Simulation summary

r2SCAN with semicore states gives an O atom (bonded to 2 In and 2 Ga at 1.90 to 2.33 Å) in a-InGaO (In:Ga = 2:1) (quenched structure 8, no defects) (remark: such values missed their lab check; a learned potential made the glass) a NQCC C_Q for ¹⁷O of -1.96 MHz.
HSE06 on r2SCAN geometries predicts that an O atom (bonded to 4 In; 3.15 Å from the defect) at interstitial H (charge -1; as H on metal; nearest metals Ga at 1.5 Å, In at 2.3 Å, Ga at 3.4 Å, Ga at 3.7 Å and Zn at 3.8 Å) in amorphous In-Ga-Zn-O (In:Ga:Zn = 3:2:1) (remark: such values missed their lab check; a learned potential made the glass; usually not the lowest form at this charge; includes a lasting rearrangement of the glass) has a NQCC C_Q for ¹⁷O of -3.06 MHz.